Crystal  Symmetry  Case  Functional  Result
P  Pm-3m  at 2.5 GPa  rVV10  electronic DOS in a window of about ±0.2 eV centered on the Fermi energy 0.334 states/eV per atom; mean magnitude of the group velocity on the Fermi surface 15.34 10⁵ m/s
Co$_{3}$CuAl$_{3}$  R3m  under uniaxial strain of +3% in the [0001] direction  hybrid DFT (HSE06)  electronic DOS in a window of about ±0.2 eV centered on the Fermi energy 0.334 states/eV per atom; DOS spin polarization near E$_{F}$ -26.52 %; maximum site-projected spin moment 2.091 Bohr magnetons
BaSrAl$_{4}$Ge$_{4}$  Cmmm  -  MS1  electronic DOS in a window of about ±0.2 eV centered on the Fermi energy 0.193 states/eV per atom
PtCo$_{2}$CuRuAl$_{5}$  Cm  under uniaxial strain of +3% in the [010] direction  DFT (r2SCAN)  electronic DOS in a window of about ±0.2 eV centered on the Fermi energy 0.592 states/eV per atom; strain energy 8.130 meV per atom; uniaxial stress (tension positive) 6.349 GPa
CoPd$_{2}$  Cmcm  -  HSE03  electronic DOS in a window of about ±0.2 eV centered on the Fermi energy 0.301 states/eV per atom; DOS spin polarization near E$_{F}$ -42.33 %; maximum site-projected spin moment 2.560 Bohr magnetons
IrCuO$_{4}$  Cmmm  -  DFT (r2SCAN)  electronic DOS in a window of about ±0.2 eV centered on the Fermi energy 0.434 states/eV per atom; DOS spin polarization near E$_{F}$ 21.44 %; maximum site-projected spin moment 0.665 Bohr magnetons
MgLa$_{2}$Zn$_{3}$  P4/mmm  -  DFT (PBEsol)  electronic DOS in a window of about ±0.2 eV centered on the Fermi energy 0.795 states/eV per atom
Cr$_{6}$AlP  Pm$\bar{3}$  -  HSEsol  electronic DOS in a window of about ±0.2 eV centered on the Fermi energy 0.456 states/eV per atom; G$_{VRH}$ 171.1 GPa; Young's modulus (Voigt–Reuss–Hill average) 428.2 GPa; elastic constant C$_{11}$ 560.2 GPa; elastic constant C$_{12}$ 150.6 GPa; elastic constant C$_{44}$ 151.7 GPa
Hf$_{4}$Ru$_{5}$Zn  P4/mmm  pressure: 15 GPa  TASK  electronic DOS in a window of about ±0.2 eV centered on the Fermi energy 0.274 states/eV per atom
indium(I) selenide  C2/m  -1.2% (100) biaxial strain  WC  electronic DOS in a window of about ±0.2 eV centered on the Fermi energy 0.200 states/eV per atom
Sc$_{2}$SiSe  R$\bar{3}$m  -  hybrid DFT (HSE06)  electronic DOS in a window of about ±0.2 eV centered on the Fermi energy 0.133 states/eV per atom
CaHgGe  P6$_{3}$mc  -  DFT (PBEsol)  electronic DOS in a window of about ±0.2 eV centered on the Fermi energy 0.112 states/eV per atom; relative energy E$_{rel}$ (reference: P63/mmc structure) -49.65 meV per atom
Sr2Au2Bi  Cmmm  -  r²SCAN+SOC  electronic DOS in a window of about ±0.2 eV centered on the Fermi energy 0.288 states/eV per atom
carbon dioxide  Fm$\bar{3}$m  -  rev-vdW-DF2  electronic DOS in a window of about ±0.2 eV centered on the Fermi energy 0.713 states/eV per atom; mean magnitude of the group velocity on the Fermi surface 3.875 10⁵ m/s; relative energy E$_{rel}$ (reference: Pa$\bar{3}$ structure) 3443 meV per atom
WMo$_{3}$VC$_{5}$  Amm2  -  DFT (r2SCAN)  electronic DOS in a window of about ±0.2 eV centered on the Fermi energy 0.379 states/eV per atom
Ni$_{2}$Cu$_{7}$  Immm  -  AM05  electronic DOS in a window of about ±0.2 eV centered on the Fermi energy 0.669 states/eV per atom